Simulation summary

Formula	Symmetry	Case	Method	V/N [Å3/atom]
rhombohedral HfCoF₆	R3̄, rhombohedral	-	PET-OMat-S (machine-learned potential)	16.5
monoclinic C₃ClN	P2₁/m, monoclinic	pressure: 3 GPa	HSE06+D3	15.2
monoclinic MoW₅	C2/m, monoclinic	(100) in-plane biaxial strain of +3.6%	r2SCAN	16.7
Lu6TaO12	R-3	-3% biaxial strain in the (0001) plane	PBEsol	12.2